An interstitial H atom (H_i) in MgBe31C16 (I-43m, cubic) was studied in r2SCAN+rVV10, against HSE06's band edges, where its formation energy of interstitial H⁺ with the Fermi level at the valence band maximum equals 1.90 eV.
An interstitial H atom (H_i) in 1T-Sc2CCl2 was studied in r2SCAN+rVV10, against HSE06's band edges, where its formation energy of interstitial H⁺ with the Fermi level at the valence band maximum equals -0.50 eV.
Interstitial H in CsTbS2 (R-3m) was studied in the study of a defect (r2SCAN+rVV10, against HSE06's band edges), where its formation energy of interstitial H⁺ with the Fermi level at the valence band maximum equals 0.00 eV and its defect formation energy for a midgap Fermi level, minimized over the allowed atomic chemical potentials equals 1.49 eV.
Within r2SCAN+rVV10, against HSE06's band edges, an interstitial H atom (H_i) in Hg2SnSe4 (I-4, tetragonal) is found to have a formation energy of interstitial H⁺ with the Fermi level at the valence band maximum of 0.22 eV.